Computed values

Ba_i in BaTi2F10 (C2/c) was studied in r²SCAN with HSE06 band edges (remark: further charges may be stable), where its transition level above valence band (+2/+1) equals 3.93 eV and its transition level below conduction band (+2/+1) equals 2.27 eV.

Within hybrid DFT (HSE06), Sm_Cd in AgCd2InSe4 (I-42m) (remark: 4f levels left out) is found to have a transition level above valence band (+1/0) of 1.18 eV and a transition level below conduction band (+1/0) of 0.01 eV.

Interstitial Sb in Ca2Sb2O7 (Imma) was studied in r²SCAN with HSE06 band edges (remark: further charges may be stable), where its transition level above valence band (+5/+3) equals 1.12 eV, its transition level below conduction band (+5/+3) equals 2.67 eV, its transition level above valence band (+3/+2) equals 2.78 eV, its transition level below conduction band (+3/+2) equals 1.00 eV, its transition level above valence band (+2/+1) equals 3.39 eV and its transition level below conduction band (+2/+1) equals 0.39 eV.

Si on Se's site in Ca2SiSe4 (Pnma) (site 8d at 0.17 0.54 0.26) was studied in hybrid DFT (HSE06) (remark: further charges may be stable), where its transition level above valence band (+4/+2) equals 0.49 eV, its transition level below conduction band (+4/+2) equals 2.96 eV, its transition level above valence band (+2/+1) equals 1.08 eV, its transition level below conduction band (+2/+1) equals 2.38 eV, its transition level above valence band (+1/0) equals 1.48 eV and its transition level below conduction band (+1/0) equals 1.98 eV.

N_S in LaInGeS4 (P21) (site 2a at 0.01 0.26 0.78) was studied in r²SCAN+rVV10 with HSE06 band edges, where its transition level above valence band (+1/-1) equals 0.86 eV and its transition level below conduction band (+1/-1) equals 1.31 eV.

Within r²SCAN with HSE06 band edges, Eu on Ga's site in Ga4AsP3 (P-43m) is found to have a transition level above valence band (0/-1) of 0.93 eV and a transition level below conduction band (0/-1) of 1.01 eV.

La_Hf in ordered Hf0.5Zr0.5O2 (Pc) (an ordered alloy) was studied in DFT (r2SCAN) (remark: the host may rearrange around La_Hf(+1); the host may rearrange around La_Hf(+2)), where its transition level above valence band (+2/+1) equals -0.23 eV.

V_Cs in CsTmZnSe3 (Cmcm) was studied in r²SCAN+rVV10 with HSE06 band edges (remark: further charges may be stable; 4f levels left out), where its transition level above valence band (0/-1) equals 0.17 eV and its transition level below conduction band (0/-1) equals 2.90 eV.

Within hybrid DFT (HSE06), Li_Cd in HgCd2S3 (Cmc21) is found to have a transition level above valence band (+1/-1) of 0.36 eV and a transition level below conduction band (+1/-1) of 1.25 eV.

Within hybrid DFT (HSE06), V_Si in monoclinic Cu2SiS3 is found to have a transition level above valence band (-1/-2) of 1.43 eV, a transition level below conduction band (-1/-2) of 1.03 eV, a transition level above valence band (-2/-3) of 1.60 eV, a transition level below conduction band (-2/-3) of 0.86 eV, a transition level above valence band (-3/-4) of 2.42 eV and a transition level below conduction band (-3/-4) of 0.04 eV.

V_Zn in zinc fluorotitanate (R-3) was studied in r²SCAN with HSE06 band edges, where its transition level above valence band (-1/-2) equals 2.28 eV and its transition level below conduction band (-1/-2) equals 4.26 eV.

Se_Cl in C13H11ClCuN3 (Cmc21) was studied in hybrid DFT (HSE06) (remark: further charges may be stable), where its transition level above valence band (0/-1) equals 1.72 eV and its transition level below conduction band (0/-1) equals 0.76 eV.

Within DD-RSH-CAM, Mo_Si in zircon-type hafnium orthosilicate is found to have a transition level above valence band (+2/+1) of 3.59 eV, a transition level below conduction band (+2/+1) of 5.33 eV, a transition level above valence band (+1/0) of 4.35 eV, a transition level below conduction band (+1/0) of 4.57 eV, a transition level above valence band (0/-1) of 5.91 eV and a transition level below conduction band (0/-1) of 3.01 eV.

Si_Al in C2A (Fmmm) (site 8g at 0.32 0 0) was studied in r²SCAN with HSE06 band edges (remark: further charges may be stable), where its transition level above valence band (+1/-1) equals 3.80 eV and its transition level below conduction band (+1/-1) equals 1.35 eV.

H_i in magnesium selenate (Pnma) was studied in r²SCAN with HSE06 band edges, where its transition level above valence band (+1/0) equals 3.28 eV, its transition level below conduction band (+1/0) equals 2.35 eV, its transition level above valence band (0/-1) equals 3.39 eV and its transition level below conduction band (0/-1) equals 2.24 eV.

Ta_Lu in M'-lutetium orthotantalate was studied in DD-RSH-CAM, where its transition level above valence band (-1/-2) equals 6.14 eV, its transition level below conduction band (-1/-2) equals 0.81 eV, its transition level above valence band (-2/-3) equals 6.30 eV, its transition level below conduction band (-2/-3) equals 0.65 eV, its transition level above valence band (-3/-4) equals 6.86 eV and its transition level below conduction band (-3/-4) equals 0.10 eV.

Ge_P in BaP3 (C2/m) (site 4i at 0.41 0 0.02) was studied in r²SCAN+rVV10 with HSE06 band edges, where its transition level above valence band (+1/0) equals 0.17 eV, its transition level below conduction band (+1/0) equals 0.99 eV, its transition level above valence band (0/-1) equals 0.48 eV and its transition level below conduction band (0/-1) equals 0.69 eV.

Li_Zn in ordered Mg0.5Zn0.5Se (Pna21) was studied in DD-RSH-CAM (remark: further charges may be stable), where its transition level above valence band (+1/-1) equals 0.61 eV and its transition level below conduction band (+1/-1) equals 3.31 eV.

Nb_Te in β-tellurium(IV) oxide was studied in hybrid DFT (HSE06) (remark: further charges may be stable), where its transition level above valence band (+1/-1) equals 2.42 eV and its transition level below conduction band (+1/-1) equals 0.88 eV.

Mg_Ti in anatase titania was studied in DFT (r2SCAN) (remark: the host may rearrange around Mg_Ti(+2); the host may rearrange around Mg_Ti(+1)), where its transition level above valence band (+2/+1) equals -0.06 eV.

Within hybrid DFT (HSE06), Si on C's site next to interstitial H in 4H-SiC (P63mc) is found to have a transition level above valence band (+1/-1) of 1.85 eV and a transition level below conduction band (+1/-1) of 1.29 eV.

V_O in Bi2ZnZrO6 (R3) (site 9b at 0.1 0.73 0.28) was studied in hybrid DFT (HSE06) (remark: further charges may be stable), where its transition level above valence band (+2/0) equals 2.69 eV, its transition level below conduction band (+2/0) equals 1.56 eV, its transition level above valence band (0/-2) equals 3.16 eV and its transition level below conduction band (0/-2) equals 1.09 eV.

Within r²SCAN+rVV10 with HSE06 band edges, Li_Sr in Sr3ScP3 (P21/c) (site 4e at 0.31 0.74 0.79) is found to have a transition level above valence band (+3/0) of 0.28 eV, a transition level below conduction band (+3/0) of 2.06 eV, a transition level above valence band (0/-1) of 0.37 eV and a transition level below conduction band (0/-1) of 1.98 eV.

Within r²SCAN with HSE06 band edges, Zr_Ti in ordered PbZr0.5Ti0.5O3 (R3m) is found to have a transition level above valence band (+1/0) of 0.21 eV and a transition level below conduction band (+1/0) of 3.67 eV.

V_In in layered perovskite BaLa2In2O7 was studied in r²SCAN with HSE06 band edges, where its transition level above valence band (+3/+2) equals 0.46 eV, its transition level below conduction band (+3/+2) equals 3.62 eV, its transition level above valence band (+2/+1) equals 0.62 eV, its transition level below conduction band (+2/+1) equals 3.46 eV, its transition level above valence band (+1/0) equals 1.05 eV and its transition level below conduction band (+1/0) equals 3.03 eV.

Ga on Ca's site in CaGa2O4 (P21/c) (site 4e at 0.46 0.24 0.15) was studied in r²SCAN with HSE06 band edges (remark: further charges may be stable), where its transition level above valence band (+1/-1) equals 3.98 eV and its transition level below conduction band (+1/-1) equals 0.90 eV.

Within hybrid DFT (HSE06), N on Ge's site in orthorhombic ZnGeN2 (Pna21) is found to have a transition level above valence band (+1/0) of 1.93 eV, a transition level below conduction band (+1/0) of 1.32 eV, a transition level above valence band (0/-1) of 2.49 eV and a transition level below conduction band (0/-1) of 0.76 eV.

Within r²SCAN with HSE06 band edges, Cl_O in TiSn2O4 (P42/mbc) (site 8h at 0.1 0.62 0) is found to have a transition level above valence band (+1/0) of 1.41 eV and a transition level below conduction band (+1/0) of 0.55 eV.

V_S in ZnP2S6 (C2/c) (site 8f at 0.13 0.29 0.1) was studied in r²SCAN with HSE06 band edges (remark: further charges may be stable), where its transition level above valence band (+2/0) equals 0.87 eV and its transition level below conduction band (+2/0) equals 2.18 eV.

O_i in Ag2CuAsO4 (P1) was studied in hybrid DFT (HSE06) (remark: further charges may be stable), where its transition level above valence band (0/-1) equals 0.06 eV and its transition level below conduction band (0/-1) equals 1.03 eV.

Within DD-RSH-CAM, H_i in CaAu2O4 (I41/a) (remark: further charges may be stable) is found to have a transition level above valence band (+1/0) of 2.80 eV and a transition level below conduction band (+1/0) of 1.36 eV.

O vacancy in Sn2O3 (R-3) was studied in hybrid DFT (HSE06) (remark: further charges may be stable), where its transition level above valence band (+2/0) equals 0.52 eV, its transition level below conduction band (+2/0) equals 2.69 eV, its transition level above valence band (0/-1) equals 2.39 eV, its transition level below conduction band (0/-1) equals 0.83 eV, its transition level above valence band (-1/-2) equals 2.60 eV and its transition level below conduction band (-1/-2) equals 0.61 eV.